Calculated properties

compound & space group & method & mean density of states in a window of roughly ±0.2 eV centred on E_F [states/eV per atom] \\
\hline
monoclinic Nb2O3 & C2/c, no. 15 & r²SCAN & 0.233 \\